Compound & Theory & Remark & log10 k_eff (s⁻¹) per molecule at 100 Pa co-reactant pressure and 400 °C \\
\hline
gas-phase reaction InF3 + H2S → InF2(SH) + HF & transition-state theory on CCSD(T)//PBE0-D3(BJ) & not checked against measurements; the reactants first form a complex; the barrier from the reactants' complex may be much higher & 6.6 \\